Simulation summary

Re at the Σ5 (001) twist grain boundary in bcc Mo, most stable site, one solute atom per 0.99 nm²
functional: DFT-r2SCAN
solute-to-nearest-Mo distance for the Re solute: 2.54 Å
Bader partial charge of the Re impurity atom: -0.77 e
Voronoi volume of the Re solute: 15.5 Å^3